| Crystal | Symmetry | Case | Functional | Mean density of states in a window of roughly ±0.2 eV centred on E<sub>F</sub> [states/eV per atom] |
|---|---|---|---|---|
| RhCu5Al6 | Cmmm | (010) surface, 12.6 Å film | GAM | 0.253 |
| Ti<sub>3</sub>MoC<sub>3</sub>(001) slab | #63 | 8.6 Å thick | r2SCAN | 0.242 |
| Au<sub>3</sub>Bi<sub>5</sub>Sb(10-10) slab | #157 | 5.9 Å thick | r2SCAN | 0.471 |
| HfCoSi(010) slab | #62 | 3.8 Å thick | r2SCAN | 0.913 |